At the HSE06 level, an O vacancy near the SiO2/4H-SiC interface on the polar basal-plane faces (3.1 Å into the amorphous SiO2 from interface 1, the Si face, (0001), of 4H-SiC against SiO2, total charge +1, reaction: Si-H-Si → Si-Si + H on a nearby anion) (remark: one path at one site in one model; not checked against measurements) shows a forward reaction barrier of 2.37 eV, an activation energy of the reverse reaction of 2.17 eV and a ΔE_rxn of 0.20 eV.

According to r²SCAN, a Ge dangling bond with mixed back-bonding (two Si, one Ge) near SiO2-covered relaxed Si0.5Ge0.5(001) (1.4 Å into the Si0.5Ge0.5 from interface 1, total charge +1, reaction: Ge-H + H in a bond of the channel → bare Ge + H2) (remark: one path at one site in one model; the same calculation in HSE06 missed its lab check) has a forward reaction barrier of 0.75 eV, an activation energy of the reverse reaction of 0.85 eV and a ΔE_rxn of -0.10 eV.